Calculated properties

r²SCAN+rVV10 gives Cd14GeTe16 (P-42m) an incompressibility of 39 GPa.
r²SCAN+rVV10 gives In2TeSe4 (I4/m) an incompressibility of 25 GPa.
r2SCAN predicts that KGe3Si2 (C2/m) has an incompressibility of 56 GPa.
r2SCAN gives In2ZnSe2S2 (F-43m) an incompressibility of 70 GPa.
r2SCAN predicts that ThBe2Ba2O6 (C2/m) has an incompressibility of 94 GPa.
r2SCAN gives GaFeMn4 (C2/m) an incompressibility of 99 GPa.
r2SCAN gives GaSc8Cu16Y7Te32 (Cm) an incompressibility of 45 GPa.
r²SCAN+rVV10 gives LaSr6Ba2AsS8 (P4_2/mnm) an incompressibility of 53 GPa.
r2SCAN gives Al2HgS4 (Fd-3m) an incompressibility of 88 GPa.
r²SCAN+rVV10 predicts that BiAu2Y5 (I4/mcm) has an incompressibility of 68 GPa.
r2SCAN gives La5Ta2O12 (C2/m) an incompressibility of 142 GPa.
LDA predicts that NaSc7Hf2N10 (R3m) has an incompressibility of 196 GPa.
Experimentally, RbCaF3 (Pm-3m) has a bulk modulus of 50.33 GPa (perovskite, 298 K, adiabatic, ultrasonic pulse). r2SCAN gives cubic rubidium calcium fluoride an incompressibility of 55 GPa.
PBEsol predicts that Zr5CSb3 (P63/mcm) has an incompressibility of 128 GPa.
r²SCAN+U predicts that HfCoLa2O6 (C2/m) has an incompressibility of 153 GPa.
r2SCAN predicts that AlOsCoMn (F-43m) has an incompressibility of 199 GPa.